r²SCAN predicts that a neutral V vacancy in V2Al (space group I4/mmm) (27-atom cell) has a density of states within about 0.4 eV of the Fermi energy of 0.869 states/eV per atom.
PBEsol predicts that a Sb dopant on an As site (Sb_As) in trigonal TiHfAsP (space group P3̄m1, #164) (1 in 8) has a density of states within about 0.4 eV of the Fermi energy of 0.326 states/eV per atom.
MS-B86bl predicts that PtNiSb4 (space group P2/m) has a density of states within about 0.4 eV of the Fermi energy of 0.354 states/eV per atom.
LDA predicts that an In dopant on a Mg site (In_Mg) in hexagonal Ga₃Pd₂RhMg₃ (space group P6̄2m, #189) (1 in 9) has a density of states within about 0.4 eV of the Fermi energy of 0.402 states/eV per atom.
HISS gives the neutral N interstitial (Nᵢ) in rhombohedral Fe₂Ce₅B₆ (space group R3̄m, #166) (52-atom cell) a density of states within about 0.4 eV of the Fermi energy of 0.422 states/eV per atom.
r²SCAN predicts that S substituting for O (4-fold site) in LaMoO4 (space group C2/c) (1 in 16) has a density of states within about 0.4 eV of the Fermi energy of 0.153 states/eV per atom, a degree of spin polarisation around E_F of 91.92 %, a total spin magnetic moment of the cell of 4 μB and a largest on-site spin moment of 0.538 μB.
BEEF-vdW gives Sc10Sb3As5Se2 (space group Pm) a density of states within about 0.4 eV of the Fermi energy of 0.315 states/eV per atom.
HSE06 predicts that Zr5TiN6 (space group C2/m) has a density of states within about 0.4 eV of the Fermi energy of 0.328 states/eV per atom.
PBEsol gives tetragonal Sc₆YSe₇S (space group P4̄m2, #115) (middle pair) a density of states within about 0.4 eV of the Fermi energy of 0.480 states/eV per atom.
PBEsol predicts that a vanadium dopant on a Ni site in L10 FeNi (space group P4/mmm, #123) (12.5% V) (remark: doubtful) has a density of states within about 0.4 eV of the Fermi energy of 0.944 states/eV per atom, a degree of spin polarisation around E_F of -22.79 %, a total spin magnetic moment of the cell of 21.48 μB and a largest on-site spin moment of 2.376 μB.
BEEF-vdW gives hexagonal Ni₁₃Ti₃ (space group P6̄m2, #187) a density of states within about 0.4 eV of the Fermi energy of 1.063 states/eV per atom, a degree of spin polarisation around E_F of -21.68 % and a largest on-site spin moment of 0.575 μB.
LDA predicts that orthorhombic Zn₂NiO₄ (space group Imma, #74) has a density of states within about 0.4 eV of the Fermi energy of 0.398 states/eV per atom.
rev-vdW-DF2 gives a neutral Mg-on-Ga antisite defect (Mg_Ga) in hexagonal GaPdMg (space group P6̄m2, #187) (36-atom cell) a density of states within about 0.4 eV of the Fermi energy of 0.303 states/eV per atom.
r²SCAN predicts that MgPd3In3 (space group R-3m) has a density of states within about 0.4 eV of the Fermi energy of 0.385 states/eV per atom.
PBEsol predicts that cubic Pd₂Li (space group Fd3̄m, #227) has a density of states within about 0.4 eV of the Fermi energy of 0.432 states/eV per atom.
OFR2 gives triclinic In₂AuAgTe₈ (space group P1̄, #2) a density of states within about 0.4 eV of the Fermi energy of 0.421 states/eV per atom.
r²SCAN+rVV10 gives cubic NbTaSrBaO₆ (space group F4̄3m, #216) a density of states within about 0.4 eV of the Fermi energy of 0.258 states/eV per atom.
PBEsol predicts that a Cr dopant on a Fe site (Cr_Fe) (site 2 of 5) in orthorhombic CoFe₇B₄ (space group Amm2, #38) (1 in 21) has a density of states within about 0.4 eV of the Fermi energy of 0.883 states/eV per atom, a degree of spin polarisation around E_F of -5.60 %, a total spin magnetic moment of the cell of 33.85 μB and a largest on-site spin moment of 1.898 μB.
HISS predicts that orthorhombic Hf₄BN₂ (space group Cmcm, #63) has a density of states within about 0.4 eV of the Fermi energy of 0.226 states/eV per atom.
HISS predicts that a Fe dopant on a Rh site (Fe_Rh) (4-fold site) in hexagonal Rh₆YSi₄ (space group P6̄m2, #187) (1 in 18) has a density of states within about 0.4 eV of the Fermi energy of 0.246 states/eV per atom.
r²SCAN gives monoclinic Sc₆Sb₃AsSe₂ (space group C2/m, #12) a density of states within about 0.4 eV of the Fermi energy of 0.395 states/eV per atom.
LDA predicts that trigonal dizirconium carbide (space group P3̄m1, #164) has a density of states within about 0.4 eV of the Fermi energy of 0.857 states/eV per atom.
r²SCAN+SOC gives a neutral Cu vacancy (V_Cu) (next to 6 Al, 3 Cu and 1 Ru) in monoclinic Al₅Cu₄Ru (space group Cm, #8) (30-atom cell) a density of states within about 0.4 eV of the Fermi energy of 0.335 states/eV per atom.
r²SCAN predicts that a neutral Ti-on-Hf antisite defect (Ti_Hf) (4-fold site) in monoclinic Ti₆Hf₂C₅ (space group Cm, #8) (26-atom cell) has a density of states within about 0.4 eV of the Fermi energy of 0.468 states/eV per atom.
HSE06 predicts that a neutral Sr vacancy (V_Sr) (site 1 of 2) in trigonal Fe₂TiSr₃O₉ (space group P3̄m1, #164) (45-atom cell) has a density of states within about 0.4 eV of the Fermi energy of 0.106 states/eV per atom, a degree of spin polarisation around E_F of 47.11 %, a total spin magnetic moment of the cell of 22 μB and a largest on-site spin moment of 3.434 μB.
rev-vdW-DF2 gives a Co dopant on a Nb site (Co_Nb) in A15 IrNb₃ (1 in 24) a density of states within about 0.4 eV of the Fermi energy of 0.830 states/eV per atom.
r²SCAN predicts that a Hf dopant on a Pd site (Hf_Pd) in 1T-palladium ditelluride (1 in 9) has a density of states within about 0.4 eV of the Fermi energy of 0.434 states/eV per atom.
optB88-vdW gives a Mg dopant on an In site (Mg_In) (9-fold site) in hexagonal InAgNi₂ (space group P6̄m2, #187) (1 in 9) a density of states within about 0.4 eV of the Fermi energy of 0.939 states/eV per atom.
BEEF-vdW predicts that a Hg dopant on an In site (Hg_In) (site 4 of 4) in tetragonal In₉LaCa₂ (space group P4/mmm, #123) (1 in 18) has a density of states within about 0.4 eV of the Fermi energy of 0.528 states/eV per atom.
HSE06 predicts that hexagonal IrBa (space group P6₃/mmc, #194) has a density of states within about 0.4 eV of the Fermi energy of 1.011 states/eV per atom.
LDA gives an Ag dopant on a Pb site (Ag_Pb) (11-fold site) in orthorhombic Pb₅Ba₃ (space group Cmcm, #63) (1 in 20) a density of states within about 0.4 eV of the Fermi energy of 0.533 states/eV per atom.
LDA gives a Mo dopant on a Co site (Mo_Co) in cubic Co₂Hf (space group Fd3̄m, #227) (1 in 16) a density of states within about 0.4 eV of the Fermi energy of 1.240 states/eV per atom.